First-principles data

DFT-PBEsol gives CaYPd₄Si₂P₂ (P4mm, #99) an average volume per atom of 16.4 Å3/atom. DFT (r2SCAN) gives VCo₂Pb (Fm3̄m, #225) an average volume per atom of 14.0 Å3/atom.